Simulation summary

| formula | space group | functional | result |
|---|---|---|---|
| orthorhombic Rb₂UF₆ | Immm | r²SCAN+U | 300 K effective density of valence-band states NV 1e+21 cm^-3; energy separation to the next valence band of the same spin 0.21 eV |
| cubic Zr₁₁Os₄ | Fm3̄m | r2SCAN meta-GGA | E_f -0.33 eV per atom |
| CeMgTl | P-62m | r2SCAN meta-GGA | E_f -0.41 eV per atom |
| orthorhombic CsAgMnTe₂ | Cmme | r²SCAN+rVV10 shifted to the HSE06 gap | long-wavelength refractive index 2.41; electronic dielectric constant 5.82; n(589 nm) 2.62; long-wavelength refractive-index anisotropy 0.047; refractive-index anisotropy at 589 nm 0.100; νd 7.6 |